According to DD-RSH-CAM with spin-orbit coupling, Cu2Ta4O11 (C2/c, monoclinic) has a computed excess of the least direct gap over the band gap by DD-RSH-CAM of 0.29 eV.

According to DD-RSH-CAM with spin-orbit coupling, Zn2SiS4 (I-4, tetragonal) has a computed excess of the least direct gap over the band gap by DD-RSH-CAM of 0.13 eV.

At the DD-RSH-CAM with spin-orbit coupling level, CdZn2F6 (P42/mnm, tetragonal) shows a computed excess of the least direct gap over the band gap by DD-RSH-CAM of 0.14 eV.

At the DD-RSH-CAM with spin-orbit coupling level, chalcopyrite CdSnP2 (I-42d) shows a computed excess of the least direct gap over the band gap by DD-RSH-CAM of 0.00 eV.

According to DD-RSH-CAM with spin-orbit coupling, LiBaSrMg2AlN4 (P21/m, monoclinic) has a computed excess of the least direct gap over the band gap by DD-RSH-CAM of 0.19 eV.

At the DD-RSH-CAM with spin-orbit coupling level, Ca2MgCdS4 (P4/mmm, tetragonal) shows a computed excess of the least direct gap over the band gap by DD-RSH-CAM of 0.28 eV.

At the DD-RSH-CAM with spin-orbit coupling level, HgCd2F6 (P-3m1, trigonal) shows a computed excess of the least direct gap over the band gap by DD-RSH-CAM of 0.00 eV.

At the DD-RSH-CAM with spin-orbit coupling level, MgNiIn4Al4F30 (P-1, triclinic) shows a computed excess of the least direct gap over the band gap by DD-RSH-CAM of 0.03 eV.

According to DD-RSH-CAM with spin-orbit coupling, ZnGeP2 (P-4m2) has a computed excess of the least direct gap over the band gap by DD-RSH-CAM of 0.18 eV.

At the DD-RSH-CAM with spin-orbit coupling level, Ba2CaH6 (Fm-3m, cubic) shows a computed excess of the least direct gap over the band gap by DD-RSH-CAM of 0.07 eV.

According to DD-RSH-CAM with spin-orbit coupling, SrTaF7 (P21/m) has a computed excess of the least direct gap over the band gap by DD-RSH-CAM of 0.07 eV.

According to DD-RSH-CAM with spin-orbit coupling, RbBaZrNbO6 (F-43m, cubic) has a computed excess of the least direct gap over the band gap by DD-RSH-CAM of 0.00 eV.

According to DD-RSH-CAM with spin-orbit coupling, cubic Rb3Sb (Fm-3m, cubic) has a computed excess of the least direct gap over the band gap by DD-RSH-CAM of 0.17 eV.

At the DD-RSH-CAM with spin-orbit coupling level, Na3La(O2)3 (P1, triclinic) shows a computed excess of the least direct gap over the band gap by DD-RSH-CAM of 0.00 eV.

According to DD-RSH-CAM with spin-orbit coupling, Li4Sr2YAlSiN6 (Cm) has a computed excess of the least direct gap over the band gap by DD-RSH-CAM of 0.00 eV.

According to DD-RSH-CAM with spin-orbit coupling, ZnGaGeAs3 (C2221, orthorhombic) has a computed excess of the least direct gap over the band gap by DD-RSH-CAM of 0.00 eV.

At the DD-RSH-CAM with spin-orbit coupling level, Cs3Bi7O9Te3 (P-3) shows a computed excess of the least direct gap over the band gap by DD-RSH-CAM of 0.01 eV.

At the DD-RSH-CAM with spin-orbit coupling level, K6Li4Ba5Mg5H30 (R-3m, rhombohedral) shows a computed excess of the least direct gap over the band gap by DD-RSH-CAM of 0.43 eV.

According to DD-RSH-CAM with spin-orbit coupling, ScInAl2O6 (Pna21, orthorhombic) has a computed excess of the least direct gap over the band gap by DD-RSH-CAM of 0.00 eV.

At the DD-RSH-CAM level, Li3VO4 (Pmn21) shows a computed excess of the least direct gap over the band gap by DD-RSH-CAM of 0.06 eV.

At the DD-RSH-CAM with spin-orbit coupling level, SrGa2(SeO3)4 (P-1, triclinic) shows a computed excess of the least direct gap over the band gap by DD-RSH-CAM of 0.04 eV.

At the DD-RSH-CAM with spin-orbit coupling level, Cs2SrTaO4F (Cmcm) shows a computed excess of the least direct gap over the band gap by DD-RSH-CAM of 0.00 eV.

According to DD-RSH-CAM with spin-orbit coupling, LiPtRhO4 (P4122, tetragonal) has a computed excess of the least direct gap over the band gap by DD-RSH-CAM of 0.00 eV.

According to DD-RSH-CAM with spin-orbit coupling, La3Bi5O8I4Cl4 (Pmm2) has a computed excess of the least direct gap over the band gap by DD-RSH-CAM of 0.21 eV.